Relaxed structures from a DFT study of interstitial Zr at the perfect 60° dislocation in Si (Fd-3m)

They can include metastable forms and reference structures, such as a clean host or a free molecule. Learned potentials proposed many of the starting structures, and made any amorphous part.

The defect in the dipole's cell (Si576Zr), relaxed in r2SCAN:
577
Lattice="18.2425 -18.9558 -1.0481 21.6862 18.9558 0.6063 0 0 15.3992" pbc="T T T"
Si 23.816 -0.404 -0.188
Si 25.973 0.427 -0.188
Si 17.607 -2.759 -0.063
Si 19.839 -16.199 0.013
Si 22.117 -15.405 0.023
Si 20.03 -6.722 0.049
Si 22.237 -5.928 0.046
Si 15.461 -3.595 0.006
Si 22.039 -3.565 -0.025
Si 28.81 -3.434 0.005
Si 24.228 -2.745 0.009
Si 15.54 -15.393 0.069
Si 15.659 -13.053 0.139
Si 22.27 -13.041 0.071
Si 24.537 -12.285 0.11
Si 17.859 -12.234 0.09
Si 17.888 -9.88 0.107
Si 24.567 -9.898 0.104
Si 20.095 -9.082 0.081
Si 13.491 -6.832 0.145
Si 26.782 -6.699 0.109
Si 15.63 -5.948 0.086
Si 29.005 -5.822 0.149
Si 11.292 -3.181 0.141
Si 13.536 -9.149 0.177
Si 26.813 -9.107 0.159
Si 11.338 -9.878 0.346
Si 10.89 -0.933 0.329
Si 31.846 -2.503 0.398
Si 9.122 -6.146 0.482
Si 38.83 -0.419 0.523
Si 32.42 -0.235 0.474
Si 34.643 0.492 0.516
Si 6.909 -6.79 0.604
Si 9.139 -3.859 0.587
Si 35.018 2.8 0.743
Si 4.994 -2.748 0.755
Si 30.794 3.859 0.933
Si 33.029 6.773 0.887
Si 5.44 -0.412 0.969
Si 7.712 0.311 1.036
Si 1.169 0.416 0.979
Si 30.811 6.143 1.012
Si 8.403 2.621 1.132
Si 28.594 9.859 1.141
Si 29.093 0.873 1.181
Si 28.653 3.129 1.341
Si 10.841 3.293 1.34
Si 10.838 5.747 1.292
Si 26.445 6.793 1.328
Si 13.078 9.069 1.307
Si 26.4 9.116 1.302
Si 24.303 13.063 1.35
Si 17.673 5.916 1.431
Si 24.298 5.925 1.392
Si 13.089 6.642 1.355
Si 19.885 6.71 1.43
Si 19.833 9.074 1.401
Si 15.335 9.868 1.372
Si 22.046 9.875 1.376
Si 22.096 12.235 1.396
Si 15.387 12.264 1.368
Si 17.667 13.026 1.415
Si 24.464 15.416 1.42
Si 15.617 2.73 1.493
Si 22.306 2.747 1.54
Si 17.825 3.551 1.513
Si 24.462 3.57 1.471
Si 17.89 15.39 1.492
Si 20.16 16.195 1.491
Si 13.968 -0.454 1.673
Si 20.53 -0.411 1.722
Si 27.197 -0.317 1.747
Si 16.105 0.393 1.66
Si 22.711 0.406 1.73
Si 18.721 -3.567 1.884
Si 25.496 -3.509 1.943
Si 14.363 -2.805 1.925
Si 20.897 -2.761 1.877
Si 16.547 -16.228 1.977
Si 18.778 -15.393 1.95
Si 18.936 -13.034 2.005
Si 21.171 -12.236 1.998
Si 21.211 -9.87 2.006
Si 16.791 -9.094 2.038
Si 23.446 -9.084 2.02
Si 16.725 -6.742 2.013
Si 23.398 -6.705 1.982
Si 18.906 -5.926 1.967
Si 25.629 -5.893 2.015
Si 12.355 -3.908 2.045
Si 27.734 -2.644 1.955
Si 14.584 -12.255 2.073
Si 14.608 -9.92 2.099
Si 27.962 -9.921 2.104
Si 30.198 -6.607 2.111
Si 12.428 -6.19 2.123
Si 32.5 -5.873 2.23
Si 10.232 -9.163 2.309
Si 32.712 -3.493 2.332
Si 31.233 0.715 2.269
Si 10.223 -6.864 2.368
Si 35.036 -2.753 2.367
Si 35.542 -0.417 2.45
Si 8.122 -2.953 2.547
Si 37.803 0.392 2.464
Si 5.862 -5.968 2.553
Si 5.939 -3.641 2.648
Si 33.981 3.628 2.683
Si 10.843 -0.898 2.774
Si 31.778 2.943 2.777
Si 34.064 5.955 2.783
Si 2.208 -0.398 2.904
Si 4.491 0.406 2.94
Si 8.567 -0.67 2.957
Si 4.963 2.743 2.996
Si 29.714 6.83 2.987
Si 29.693 9.132 3.041
Si 7.305 3.466 3.06
Si 7.419 5.856 3.092
Si 27.554 6.031 3.24
Si 9.706 6.601 3.194
Si 11.949 9.913 3.209
Si 25.311 9.921 3.223
Si 12.147 2.629 3.32
Si 14.281 5.884 3.302
Si 16.516 6.698 3.342
Si 23.192 6.72 3.316
Si 16.476 9.078 3.306
Si 23.136 9.076 3.293
Si 18.718 9.861 3.326
Si 18.773 12.229 3.338
Si 25.344 12.25 3.258
Si 21.016 13.028 3.334
Si 25.56 2.782 3.415
Si 14.392 3.501 3.381
Si 21.173 3.559 3.445
Si 27.651 3.703 3.369
Si 21.005 5.917 3.361
Si 21.217 15.388 3.403
Si 23.453 16.219 3.379
Si 12.683 0.309 3.501
Si 18.988 2.752 3.459
Si 17.212 -0.419 3.627
Si 19.377 0.405 3.619
Si 23.921 -0.396 3.676
Si 26.097 0.473 3.676
Si 22.077 -3.557 3.813
Si 17.608 -2.763 3.796
Si 24.289 -2.747 3.834
Si 19.838 -16.194 3.864
Si 15.485 -15.426 3.907
Si 22.116 -15.392 3.873
Si 22.275 -13.027 3.92
Si 17.845 -12.248 3.938
Si 20.093 -9.084 3.929
Si 20.034 -6.72 3.895
Si 15.628 -5.954 3.942
Si 22.245 -5.924 3.894
Si 15.466 -3.6 3.852
Si 29.071 -3.317 3.949
Si 11.213 -2.999 3.854
Si 15.637 -13.073 3.977
Si 24.546 -12.264 3.957
Si 17.883 -9.889 3.956
Si 24.586 -9.873 3.953
Si 26.841 -9.074 4.01
Si 26.825 -6.649 3.962
Si 29.077 -5.761 4.02
Si 13.539 -9.181 4.056
Si 13.503 -6.872 4.05
Si 11.334 -9.903 4.201
Si 31.508 -2.635 4.193
Si 32.093 -0.305 4.215
Si 9.13 -6.098 4.32
Si 34.433 0.417 4.334
Si 6.918 -6.76 4.448
Si 9.131 -3.8 4.411
Si 38.831 -0.426 4.375
Si 5.024 -2.75 4.624
Si 34.945 2.74 4.571
Si 33.017 6.745 4.743
Si 1.153 0.422 4.823
Si 30.81 3.782 4.778
Si 5.545 -0.424 4.861
Si 30.804 6.08 4.868
Si 7.886 0.29 4.976
Si 8.438 2.627 4.993
Si 28.596 9.888 4.989
Si 10.845 5.753 5.147
Si 26.428 6.843 5.13
Si 26.394 9.155 5.127
Si 10.857 3.302 5.199
Si 24.297 5.935 5.238
Si 13.093 6.646 5.206
Si 13.079 9.073 5.157
Si 15.337 9.87 5.221
Si 22.048 9.873 5.227
Si 22.098 12.234 5.249
Si 15.382 12.265 5.217
Si 24.31 13.056 5.21
Si 15.606 2.731 5.339
Si 28.728 2.965 5.322
Si 24.449 3.58 5.326
Si 17.669 5.913 5.282
Si 19.884 6.708 5.283
Si 19.833 9.073 5.253
Si 17.662 13.023 5.263
Si 17.865 15.389 5.331
Si 24.487 15.412 5.287
Si 20.143 16.19 5.334
Si 22.299 2.752 5.382
Si 17.822 3.546 5.362
Si 13.835 -0.498 5.495
Si 16.001 0.383 5.494
Si 22.708 0.409 5.543
Si 20.542 -0.412 5.551
Si 18.734 -3.571 5.729
Si 20.913 -2.761 5.711
Si 27.248 -0.328 5.676
Si 16.523 -16.229 5.816
Si 18.764 -15.398 5.797
Si 21.168 -12.238 5.848
Si 23.403 -6.705 5.831
Si 18.914 -5.929 5.815
Si 12.278 -3.739 5.808
Si 25.52 -3.51 5.784
Si 14.359 -2.808 5.762
Si 27.776 -2.648 5.841
Si 18.93 -13.039 5.854
Si 14.597 -12.274 5.926
Si 21.211 -9.871 5.855
Si 16.794 -9.094 5.888
Si 23.449 -9.084 5.87
Si 16.733 -6.741 5.861
Si 12.377 -6.064 5.938
Si 25.637 -5.891 5.868
Si 14.624 -9.95 5.957
Si 27.968 -9.912 5.956
Si 30.217 -6.607 5.978
Si 10.235 -9.146 6.148
Si 32.508 -5.866 6.089
Si 32.639 -3.475 6.131
Si 10.213 -6.844 6.207
Si 34.995 -2.75 6.198
Si 31.386 0.651 6.224
Si 35.484 -0.416 6.256
Si 37.769 0.39 6.291
Si 5.88 -5.962 6.41
Si 8.188 -2.952 6.421
Si 29.104 0.862 6.407
Si 5.988 -3.632 6.514
Si 34.012 3.623 6.54
Si 31.826 2.932 6.638
Si 34.077 5.949 6.634
Si 2.185 -0.395 6.733
Si 4.45 0.418 6.748
Si 4.962 2.749 6.837
Si 29.709 6.842 6.819
Si 8.773 -0.728 6.915
Si 7.306 3.482 6.9
Si 7.42 5.869 6.936
Si 29.698 9.143 6.879
Si 9.707 6.61 7.043
Si 27.582 3.874 7.13
Si 27.506 6.158 7.058
Si 23.141 9.078 7.145
Si 11.955 9.914 7.066
Si 25.326 9.9 7.086
Si 25.362 12.239 7.116
Si 12.15 2.597 7.179
Si 14.389 3.491 7.235
Si 14.277 5.877 7.154
Si 21.012 5.915 7.212
Si 16.512 6.693 7.193
Si 23.199 6.724 7.168
Si 16.473 9.074 7.156
Si 18.713 9.86 7.176
Si 18.765 12.229 7.188
Si 21.008 13.025 7.182
Si 21.202 15.385 7.244
Si 23.435 16.222 7.218
Si 18.99 2.751 7.308
Si 25.562 2.786 7.252
Si 21.176 3.555 7.296
Si 17.209 -0.415 7.44
Si 12.748 0.283 7.424
Si 19.386 0.404 7.446
Si 23.813 -0.404 7.51
Si 25.956 0.437 7.501
Si 17.598 -2.759 7.628
Si 19.835 -16.198 7.71
Si 22.118 -15.4 7.722
Si 20.033 -6.723 7.745
Si 22.242 -5.927 7.741
Si 15.454 -3.596 7.702
Si 22.074 -3.562 7.65
Si 24.279 -2.744 7.665
Si 15.497 -15.429 7.769
Si 15.641 -13.079 7.836
Si 22.276 -13.032 7.77
Si 24.548 -12.269 7.809
Si 17.845 -12.248 7.788
Si 17.884 -9.89 7.805
Si 24.587 -9.874 7.805
Si 20.093 -9.085 7.779
Si 13.489 -6.834 7.843
Si 26.827 -6.648 7.816
Si 15.627 -5.949 7.784
Si 29.065 -3.306 7.848
Si 11.292 -3.181 7.842
Si 13.534 -9.151 7.874
Si 26.842 -9.073 7.863
Si 29.081 -5.757 7.882
Si 11.336 -9.883 8.043
Si 10.892 -0.932 8.03
Si 31.521 -2.628 8.055
Si 32.249 -0.329 8.142
Si 9.122 -6.144 8.182
Si 38.813 -0.421 8.215
Si 34.522 0.401 8.223
Si 6.909 -6.789 8.306
Si 9.139 -3.858 8.289
Si 34.966 2.735 8.431
Si 5 -2.748 8.454
Si 30.806 3.832 8.597
Si 33.026 6.768 8.581
Si 5.445 -0.412 8.668
Si 7.717 0.312 8.736
Si 1.161 0.414 8.675
Si 30.813 6.119 8.703
Si 8.406 2.622 8.831
Si 28.594 9.86 8.842
Si 29.058 0.886 8.86
Si 28.653 3.137 9.031
Si 10.842 3.295 9.039
Si 10.839 5.748 8.993
Si 26.439 6.804 9.035
Si 13.078 9.069 9.013
Si 26.397 9.124 9.008
Si 24.303 13.061 9.049
Si 17.672 5.918 9.13
Si 24.295 5.929 9.094
Si 13.09 6.642 9.057
Si 19.885 6.71 9.129
Si 19.833 9.073 9.1
Si 15.337 9.866 9.073
Si 22.046 9.873 9.075
Si 22.095 12.233 9.095
Si 15.384 12.26 9.071
Si 17.661 13.026 9.117
Si 24.472 15.413 9.118
Si 15.617 2.73 9.192
Si 22.304 2.748 9.238
Si 17.825 3.551 9.211
Si 24.458 3.575 9.172
Si 17.852 15.395 9.164
Si 20.137 16.192 9.177
Si 13.969 -0.454 9.372
Si 20.524 -0.41 9.419
Si 27.175 -0.303 9.449
Si 16.107 0.392 9.358
Si 22.703 0.407 9.424
Si 20.892 -2.761 9.543
Si 18.774 -15.393 9.646
Si 18.718 -3.569 9.565
Si 25.489 -3.508 9.618
Si 14.363 -2.806 9.624
Si 16.542 -16.228 9.671
Si 18.935 -13.034 9.701
Si 21.17 -12.236 9.695
Si 21.212 -9.87 9.703
Si 16.788 -9.097 9.735
Si 23.447 -9.083 9.719
Si 16.722 -6.744 9.708
Si 23.399 -6.705 9.677
Si 18.903 -5.928 9.66
Si 25.63 -5.89 9.715
Si 12.355 -3.91 9.746
Si 27.714 -2.623 9.7
Si 14.58 -12.26 9.769
Si 14.606 -9.925 9.795
Si 27.963 -9.921 9.809
Si 30.202 -6.611 9.842
Si 12.427 -6.192 9.822
Si 32.691 -3.517 9.937
Si 10.231 -9.166 10.006
Si 32.503 -5.894 9.95
Si 31.199 0.695 9.972
Si 10.223 -6.866 10.067
Si 35.023 -2.752 10.055
Si 35.527 -0.419 10.146
Si 8.123 -2.952 10.248
Si 37.793 0.393 10.159
Si 5.862 -5.967 10.253
Si 5.94 -3.64 10.349
Si 33.977 3.616 10.374
Si 10.845 -0.899 10.475
Si 31.777 2.923 10.457
Si 34.061 5.945 10.475
Si 2.209 -0.399 10.596
Si 4.492 0.406 10.635
Si 8.569 -0.67 10.657
Si 4.964 2.743 10.693
Si 29.715 6.819 10.676
Si 29.694 9.123 10.738
Si 7.306 3.466 10.758
Si 7.42 5.856 10.79
Si 27.552 6.032 10.942
Si 9.706 6.602 10.895
Si 11.949 9.91 10.919
Si 25.309 9.925 10.928
Si 12.147 2.627 11.02
Si 14.282 5.881 11.002
Si 16.516 6.697 11.043
Si 23.189 6.722 11.018
Si 16.477 9.078 11.009
Si 23.134 9.077 10.995
Si 18.718 9.861 11.025
Si 18.771 12.229 11.037
Si 25.343 12.253 10.961
Si 21.015 13.027 11.031
Si 25.556 2.783 11.117
Si 14.393 3.499 11.081
Si 21.171 3.558 11.144
Si 27.648 3.7 11.056
Si 21.003 5.916 11.061
Si 21.214 15.387 11.085
Si 23.452 16.218 11.068
Si 12.685 0.309 11.201
Si 18.986 2.751 11.158
Si 17.211 -0.421 11.326
Si 19.375 0.403 11.318
Si 23.902 -0.393 11.374
Si 26.083 0.472 11.376
Si 15.471 -3.601 11.549
Si 22.031 -3.563 11.484
Si 17.615 -2.765 11.488
Si 24.223 -2.749 11.485
Si 19.841 -16.194 11.558
Si 15.506 -15.406 11.607
Si 22.115 -15.395 11.569
Si 22.271 -13.032 11.618
Si 17.851 -12.242 11.635
Si 20.092 -9.085 11.625
Si 20.027 -6.722 11.59
Si 15.628 -5.956 11.639
Si 22.234 -5.927 11.584
Si 11.215 -3 11.555
Si 15.645 -13.059 11.675
Si 24.539 -12.274 11.656
Si 17.883 -9.885 11.653
Si 24.575 -9.887 11.652
Si 26.823 -9.092 11.713
Si 13.502 -6.875 11.748
Si 26.803 -6.675 11.662
Si 29.031 -5.77 11.731
Si 28.875 -3.362 11.699
Si 13.537 -9.186 11.753
Si 11.331 -9.909 11.897
Si 31.785 -2.621 11.9
Si 32.202 -0.256 11.906
Si 9.131 -6.099 12.019
Si 6.919 -6.762 12.146
Si 9.132 -3.8 12.112
Si 38.841 -0.426 12.06
Si 34.499 0.465 12.059
Si 5.019 -2.749 12.321
Si 34.971 2.777 12.271
Si 33.014 6.737 12.436
Si 1.159 0.423 12.514
Si 30.81 3.768 12.456
Si 5.543 -0.424 12.559
Si 30.799 6.072 12.563
Si 7.884 0.29 12.674
Si 8.437 2.626 12.692
Si 28.597 9.884 12.685
Si 10.845 5.75 12.847
Si 26.429 6.84 12.832
Si 26.395 9.154 12.829
Si 10.856 3.3 12.897
Si 24.296 5.935 12.938
Si 13.093 6.641 12.907
Si 13.08 9.065 12.861
Si 15.336 9.867 12.927
Si 22.047 9.874 12.928
Si 22.097 12.236 12.948
Si 15.387 12.261 12.932
Si 24.308 13.059 12.911
Si 15.607 2.729 13.04
Si 28.734 2.936 13
Si 24.447 3.58 13.026
Si 17.669 5.912 12.982
Si 19.883 6.707 12.983
Si 19.833 9.072 12.952
Si 17.668 13.021 12.966
Si 17.886 15.384 13.008
Si 24.48 15.414 12.983
Si 20.155 16.19 13.017
Si 22.296 2.753 13.083
Si 17.822 3.544 13.063
Si 13.836 -0.501 13.195
Si 16.002 0.38 13.195
Si 22.702 0.41 13.247
Si 20.537 -0.412 13.254
Si 18.733 -3.57 13.429
Si 20.91 -2.761 13.411
Si 27.234 -0.376 13.371
Si 16.545 -16.217 13.514
Si 18.778 -15.393 13.495
Si 21.168 -12.241 13.546
Si 23.375 -6.721 13.527
Si 18.915 -5.928 13.514
Si 12.283 -3.741 13.508
Si 25.3 -3.543 13.468
Si 14.366 -2.81 13.462
Si 27.494 -2.774 13.5
Si 18.933 -13.035 13.552
Si 14.602 -12.269 13.626
Si 21.202 -9.876 13.554
Si 16.796 -9.092 13.587
Si 23.436 -9.098 13.568
Si 16.733 -6.739 13.561
Si 12.379 -6.066 13.638
Si 25.6 -5.914 13.561
Si 14.625 -9.945 13.656
Si 27.963 -9.919 13.655
Si 30.21 -6.604 13.668
Si 10.235 -9.151 13.846
Si 32.513 -5.847 13.794
Zr 30.275 -1.78 13.795
Si 10.214 -6.847 13.906
Si 32.855 -3.47 13.858
Si 35.12 -2.734 13.909
Si 31.476 0.727 13.93
Si 35.556 -0.394 13.96
Si 37.817 0.401 13.988
Si 5.879 -5.962 14.108
Si 8.184 -2.952 14.121
Si 29.109 0.845 14.147
Si 5.982 -3.631 14.212
Si 34.029 3.639 14.246
Si 34.077 5.964 14.335
Si 2.183 -0.393 14.429
Si 4.448 0.418 14.447
Si 31.818 3.013 14.361
Si 4.961 2.748 14.535
Si 29.709 6.837 14.516
Si 8.769 -0.727 14.614
Si 7.304 3.481 14.599
Si 7.417 5.866 14.635
Si 29.697 9.14 14.576
Si 27.513 6.134 14.75
Si 9.706 6.607 14.742
Si 27.592 3.842 14.824
Si 23.141 9.079 14.845
Si 11.954 9.916 14.761
Si 25.326 9.902 14.786
Si 25.361 12.24 14.815
Si 12.149 2.596 14.878
Si 25.562 2.776 14.947
Si 14.388 3.488 14.935
Si 14.278 5.874 14.855
Si 21.012 5.915 14.912
Si 16.512 6.691 14.894
Si 23.199 6.725 14.868
Si 16.474 9.071 14.858
Si 18.714 9.859 14.876
Si 18.771 12.227 14.888
Si 21.01 13.027 14.882
Si 21.198 15.387 14.941
Si 23.43 16.224 14.916
Si 18.99 2.75 15.009
Si 21.176 3.555 14.999
Si 17.209 -0.416 15.143
Si 12.747 0.281 15.124
Si 19.386 0.402 15.15
